Calculations on Zr3SnGeC3 in R3m with PET-MAD-S 1.6 (machine-learned potential) (remark: doubtful: the cell and its end members may not have kept one structure) yield an energy of mixing from Sn4GeC3 and Zr4GeC3 in the P-43m structure of 59.64 meV/atom.
With PET-MAD-S 1.6 (machine-learned potential), we obtain for Zr2Sn2GeC3 in Cmm2 (remark: doubtful: the cell and its end members may not have kept one structure) an energy of mixing from Sn4GeC3 and Zr4GeC3 in the P-43m structure of 75.77 meV/atom.